{"formula": "P63mc InN(0001)A on Fm-3m Rb2TeCl6(111)", "xc": "r2SCAN+rVV10", "work of separation per unit area [J m-2]": 0.65, "minimum interfacial distance [Å]": 1.75, "interface dipole Δ [eV]": -0.41}
{"formula": "rhombohedral InSe(0001)/Sr2SnS4(010) stack", "xc": "r2SCAN+rVV10", "work of separation per unit area [J m-2]": 0.24, "minimum interfacial distance [Å]": 3.11, "interface dipole Δ [eV]": 0.18}
{"formula": "ThTe(100)/MgRh2O4(100) stack", "xc": "r2SCAN+rVV10", "remark": "this method failed a lab check: work of separation", "work of separation per unit area [J m-2]": 8.06}
{"formula": "ErMg(100)/MgTi2O5(001) stack", "xc": "r2SCAN+rVV10", "remark": "this method failed a lab check: work of separation", "work of separation per unit area [J m-2]": 2.63}
{"formula": "Pnma LaGaO3(100) on P31c Si3N4(10-10)", "xc": "r2SCAN+rVV10", "work of separation per unit area [J m-2]": 3.67, "minimum interfacial distance [Å]": 1.65, "interface dipole Δ [eV]": -3.05}
{"formula": "hexagonal CdSe(11-20)/NbO2(101) stack", "xc": "r2SCAN+rVV10", "work of separation per unit area [J m-2]": 0.63, "minimum interfacial distance [Å]": 2.26, "interface dipole Δ [eV]": 0.38}
{"formula": "I-42m Zr3GeO8(001) on F-43m BN(100)", "xc": "r2SCAN+rVV10", "work of separation per unit area [J m-2]": 4.59, "minimum interfacial distance [Å]": 1.56, "interface dipole Δ [eV]": -3.52}
{"formula": "BeTe(110)/Si(110) stack", "xc": "r2SCAN+rVV10", "work of separation per unit interface area [J m-2]": 1.98, "minimum distance across the interface [Å]": 2.20, "interface dipole Δ [eV]": -0.62}
{"formula": "P6/mmm NbAu2(11-20) on I-42m Ag2ZnSnS4(001)", "xc": "r2SCAN+rVV10", "remark": "this method failed a lab check: work of separation", "work of separation per unit area [J m-2]": 1.62}
{"formula": "R-3m BaTiF6(01-12) on I-42d CdSnAs2(110)", "xc": "r2SCAN+rVV10", "work of separation per unit area [J m-2]": 0.30, "minimum interfacial distance [Å]": 2.34, "interface dipole Δ [eV]": -0.55}
{"formula": "Fddd TiGe2(010) on Fm-3m NdN(100)", "xc": "r2SCAN+rVV10", "remark": "this method failed a lab check: work of separation", "work of separation per unit area [J m-2]": 1.21}
{"formula": "Bi(0001)/BaF2(110)", "xc": "r2SCAN+rVV10", "remark": "this method failed a lab check: a work of adhesion's change between two substrates", "interface separation energy [J m-2]": 0.20, "interfacial work of adhesion (bounded above by 2γ of the metal) [J m-2]": 0.20, "wetting angle [degrees]": 112}
{"formula": "MgCu2(111)/CaMg2As2(0001) stack", "xc": "r2SCAN+rVV10", "remark": "this method failed a lab check: work of separation", "work of separation per unit area [J m-2]": 1.36}
{"formula": "I4/m Ba2CaWO6(112) on F-43m ZnTe(110)", "xc": "r2SCAN+rVV10", "work of separation per unit area [J m-2]": 0.77, "minimum interfacial distance [Å]": 1.90, "interface dipole Δ [eV]": -0.95}
{"formula": "La2Hf2O7(110)/AlP(110) stack", "xc": "r2SCAN+rVV10", "work of separation per unit area [J m-2]": 1.18, "minimum interfacial distance [Å]": 1.78, "interface dipole Δ [eV]": -1.77}
{"formula": "As2SO6(001)/SnO2(101) stack", "xc": "r2SCAN+rVV10", "work of separation per unit area [J m-2]": 0.71, "minimum interfacial distance [Å]": 1.93, "interface dipole Δ [eV]": 0.17}
{"formula": "P63/mmc Ru(10-11) on P63mc ZnO(10-10)", "xc": "r2SCAN+rVV10", "remark": "this method failed a lab check: work of separation", "work of separation per unit area [J m-2]": 1.96}
{"formula": "TiSi2(021) (Cmcm)/RbDyO2(10-14) stack", "xc": "r2SCAN+rVV10", "remark": "this method failed a lab check: work of separation", "work of separation per unit area [J m-2]": 1.22}
{"formula": "CuAu(101)/MoN(10−11)", "xc": "r2SCAN+rVV10", "interface separation energy [J m-2]": 2.72, "interfacial work of adhesion (bounded above by 2γ of the metal) [J m-2]": 2.72, "equilibrium interfacial distance d_0 [Å]": 1.90}
{"formula": "PbSe(100)/ZnTe(100) stack, coincidence cell 2", "xc": "r2SCAN+rVV10", "work of separation per unit interface area [J m-2]": 0.61, "minimum distance across the interface [Å]": 2.49, "interface dipole Δ [eV]": -0.69}
{"formula": "P4/mbm YB4(110) on P63/mmc Zr(10-10)", "xc": "r2SCAN+rVV10", "work of separation per unit area [J m-2]": 4.14, "minimum interfacial distance [Å]": 2.35, "contact potential difference Φ(YB4) − Φ(Zr) [eV]": 0.91}
{"formula": "Fm-3m LiBr(110) on Pbcm PbO(100)", "xc": "r2SCAN+rVV10", "work of separation per unit area [J m-2]": 0.26, "minimum interfacial distance [Å]": 3.56, "interface dipole Δ [eV]": -0.01}
{"formula": "β-W(110)/ZrS3(001) stack", "xc": "r2SCAN+rVV10", "remark": "this method failed a lab check: work of separation", "work of separation per unit area [J m-2]": 3.49}
{"formula": "P-3m1 AgScSe2(0001) on P-3m1 Pd3P2S8(0001)", "xc": "r2SCAN+rVV10", "work of separation per unit area [J m-2]": 0.31, "minimum interfacial distance [Å]": 2.59, "interface dipole Δ [eV]": -0.61}
{"formula": "Ba3As2O8(0001)/rhombohedral MoS2(0001) stack", "xc": "r2SCAN+rVV10", "work of separation per unit area [J m-2]": 0.34, "minimum interfacial distance [Å]": 3.47, "interface dipole Δ [eV]": -0.40}
{"formula": "Ba(110)/SrO(001)", "xc": "r2SCAN+rVV10", "remark": "this method failed a lab check: a work of adhesion's change between two substrates", "interface separation energy [J m-2]": 0.38, "interfacial work of adhesion (bounded above by 2γ of the metal) [J m-2]": 0.38, "wetting angle [degrees]": 92}
{"formula": "Pm-3m NbO(100) on Pmmn Cu3Al(021)", "xc": "r2SCAN+rVV10", "work of separation per unit area [J m-2]": 3.29, "minimum interfacial distance [Å]": 2.50, "contact potential difference Φ(NbO) − Φ(Cu3Al) [eV]": -1.70}
{"formula": "Gd2BiO2(101)/NbIr(100) stack", "xc": "r2SCAN+rVV10", "work of separation per unit area [J m-2]": 2.33, "minimum interfacial distance [Å]": 2.03, "contact potential difference Φ(Gd2BiO2) − Φ(NbIr) [eV]": -0.23}
{"formula": "NbFeSb(110)/BeS(110) stack", "xc": "r2SCAN+rVV10", "work of separation per unit area [J m-2]": 1.10, "minimum interfacial distance [Å]": 2.31, "interface dipole Δ [eV]": -0.64}
{"formula": "InTaO4(010)/AlGaN2(010) [wurtzite (10-10)] stack", "xc": "r2SCAN+rVV10", "work of separation per unit area [J m-2]": 2.30, "minimum interfacial distance [Å]": 1.92, "interface dipole Δ [eV]": -0.64}
{"formula": "R-3m GeSb2Te4(0001) on Fm-3m BaTe(100)", "xc": "r2SCAN+rVV10", "work of separation per unit area [J m-2]": 0.36, "minimum interfacial distance [Å]": 3.74, "interface dipole Δ [eV]": 0.40}
{"formula": "PrOBr(001)/BaSiO3(001) stack", "xc": "r2SCAN+rVV10", "work of separation per unit area [J m-2]": 0.23, "minimum interfacial distance [Å]": 3.19, "interface dipole Δ [eV]": 0.16}